First-principles data

Q: What does DFT (r2SCAN) give for Mn3Pd5 (space group P4/mmm)?
A: The Mn 3d orbital occupancy per atom is 5.4, the occupied Mn 3d band center relative to the Fermi level is -3.40 eV, the Pd 4d orbital occupancy per atom is 9.4 and the occupied Pd 4d band center relative to the Fermi level is -2.99 eV.